Calculations on ZnTe (space group F-43m) doped with 2.8×10²⁰ cm⁻³ Al occupying 1.56% of the Zn sublattice (without spin-orbit coupling, r2SCAN+rVV10 cell size and shape kept as before doping, periodically spaced neutral dopants) with LAK on r2SCAN geometries (remark: not checked against measurements) yield a free electrons per dopant of 1.

Calculations on Zn2SnO4 (P4122) containing 7.7×10²⁰ cm⁻³ substitutional Sb on Sn sites (6.25% site fraction) (periodically doped with neutral impurities, r2SCAN cell parameters from before doping, excluding SOC) with DFT (r2SCAN) (remark: not checked against measurements) yield a free electrons per dopant of 1.

With TASK on r2SCAN+rVV10 geometries, we obtain for γ-polytype InSe (R3m) where Cl occupies 2% of the Se sites, dopant density 3.4 × 10²⁰ cm⁻³ (bulk layered crystal, neutral dopants (q = 0) in a periodic array, site coordinated by 3 In in the higher-z half of its layer, cell vectors fixed at the undoped r2SCAN+rVV10 lattice, no spin-orbit interaction) (remark: not checked against measurements) a free electrons per dopant of 1.

Calculations on BP (F-43m) with Sn on 3.12% of the B sites (1.3×10²¹ cm⁻³) (periodic array of neutral dopants, at the undoped r2SCAN lattice, no spin-orbit coupling) with DFT (r2SCAN) (remark: not checked against measurements) yield a free electrons per dopant of 1.

Calculations on MgZnO2 in space group Pmc2₁ doped to 1.3×10²¹ cm⁻³ with Sb on the Mg sublattice (6.25% of sites) (ordered alloy, periodic neutral dopants, undoped r2SCAN lattice, site symmetry m, no SOC) with DFT (r2SCAN) (remark: not checked against measurements; another form is close in energy, and other methods may prefer it; one dopant per cell can't show mixed charge states) yield a free electrons per dopant of 1.

Calculations on InAlP2 (space group P-4m2) with 12.5% of the Al atoms replaced by Si (1.4×10²¹ cm⁻³) (neutral dopants arranged periodically in an ordered alloy, fixed undoped r2SCAN cell, without spin-orbit interaction) with DFT (r2SCAN) (remark: not checked against measurements) yield a free electrons per dopant of 1.

With TASK on r2SCAN geometries, we obtain for anatase TiO2:Cl (I41/amd) with Cl_O on 3.12% of O sites, 1.8×10²¹ cm⁻³ (neutral-dopant supercell, cell held at the pristine r2SCAN lattice, mirror-only site symmetry, spin-orbit coupling omitted) (remark: not checked against measurements) a free electrons per dopant of 1.

With LAK on r2SCAN geometries, we obtain for AlP (F-43m) with 6.25% of the P atoms replaced by Te (1.5×10²¹ cm⁻³) (periodically doped with neutral impurities, r2SCAN cell parameters from before doping, excluding SOC) (remark: not checked against measurements) a free electrons per dopant of 1.

With DFT (r2SCAN), we obtain for substitutionally S-doped InAlP2 (P-4m2, 6.25% of P sites, 1.4×10²¹ cm⁻³) (neutral dopants arranged periodically in an ordered alloy, fixed undoped r2SCAN cell, without spin-orbit interaction) (remark: not checked against measurements) a free electrons per dopant of 1.

With TASK on r2SCAN geometries, we obtain for GaP (space group F-43m) doped with 3.9×10²⁰ cm⁻³ Te occupying 1.56% of the P sublattice (periodically doped with neutral impurities, r2SCAN cell parameters from before doping, excluding SOC) (remark: not checked against measurements) a free electrons per dopant of 1.

Calculations on GaAlAs2 (space group P-4m2) with 6.25% of the As atoms replaced by S (1.4×10²¹ cm⁻³) (neutral dopants arranged periodically in an ordered alloy, fixed undoped r2SCAN cell, without spin-orbit interaction) with DFT (r2SCAN) (remark: not checked against measurements) yield a free electrons per dopant of 1.

Calculations on I-doped In2O3 (Ia-3, 9.5×10²⁰ cm⁻³, 2.08% of O sites substituted) (periodically doped with neutral impurities, r2SCAN cell parameters from before doping, excluding SOC) with LAK on r2SCAN geometries (remark: not checked against measurements) yield a free electrons per dopant of 1.

Calculations on wurtzite CdSe (P63mc) with Cl on 6.25% of the Se sites (1.1×10²¹ cm⁻³) (periodic array of neutral dopants, at the undoped r2SCAN+rVV10 lattice, no spin-orbit coupling) with HSE06 on r2SCAN geometries (remark: not checked against measurements) yield a free electrons per dopant of 1 and a calculated bandgap of the undoped material of 1.565 eV.

With LAK on r2SCAN geometries, we obtain for AlP (F-43m) with Si on 3.12% of the Al sites (7.6×10²⁰ cm⁻³) (periodic array of neutral dopants, at the undoped r2SCAN lattice, no spin-orbit coupling) (remark: not checked against measurements) a free electrons per dopant of 1.

With LAK on r2SCAN geometries, we obtain for InAs (space group F-43m) doped with 5.6×10²⁰ cm⁻³ Zr occupying 3.12% of the In sublattice (periodic array of neutral dopants, at the undoped r2SCAN+rVV10 lattice, site symmetry 222, no spin-orbit coupling) (remark: not checked against measurements; another form is close in energy, and other methods may prefer it; one dopant per cell can't show mixed charge states; dopant states pin the Fermi level, so the carrier count is an estimate) a free electrons per dopant of 0.03.

Calculations on Cl:CdS in the wurtzite (P6₃mc) structure at [Cl] = 2.8×10²⁰ cm⁻³, i.e. 1.39% of the S sites (without spin-orbit coupling, r2SCAN+rVV10 cell size and shape kept as before doping, periodically spaced neutral dopants) with LAK on r2SCAN geometries (remark: not checked against measurements) yield a free electrons per dopant of 1.